r2SCAN shifted to the HSE06 gap run on CaSiAs₂ (I4̄2d) finished: ordinary refractive index at 589 nm = 3.57, refractive index nc at 589 nm = 3.41
DFT (r2SCAN) run on LiCeGe2 (Pnma) finished: Ce 5d electron count per atom (filled states) = 2.2, occupied Ce 5d band centre relative to EF = -2.51 eV, Ce 4f electron count per atom (filled states) = 1.2, occupied Ce 4f band centre relative to EF = -0.46 eV, Ge 4s electron count per atom (filled states) = 1.4, occupied Ge 4s band centre relative to EF = -8.72 eV